Zn₅CdSe₃S₃ (space group No. 146), superlattice with a 2 + 2 repeat by LDA (VWN) => calculated energy gap 1.02 eV
VSeS (space group No. 156), superlattice with a 3 + 3 repeat by HSE06+D3(BJ) => calculated energy gap 0.00 eV
wurtzite cadmium(II) telluride by PET-OMat-S+D3(BJ) (machine-learned potential) => isotropic shear modulus μ (Hill approximation) 12.22 GPa, modulus of elasticity (Hill average) 33.31 GPa, second-order elastic constant C11 57.71 GPa, second-order elastic constant C12 35.40 GPa, second-order elastic constant C13 27.59 GPa, second-order elastic constant C33 68.20 GPa [observed: CdTe (F-43m): shear modulus 14.2 GPa, Young's modulus 36.5 GPa (polycrystal, 298 K, hot-pressed)]
Fe₃Mn (space group No. 123) by BLYP => net magnetic moment μ 1.80 Bohr magnetons per atom